Compound & Case & Theory & Remark & E_removal (neutral Br to infinite separation, unrelaxed) [eV] \\
\hline
Si(100)-(2×1), with one H on each dimer atom, then modified (H replaced by Br: 5.1 per nm²) & recoil ejection of Br from the surface, kick along the outward normal to the Br atom, which has 1 Br-Si bond to the surface and is outermost, 1.18 nm² cell at 0 K & r²SCAN+rVV10 on r²SCAN geometries & the same calculation in r2SCAN missed its lab check on differences between elements' cohesive energies & 3.73 \\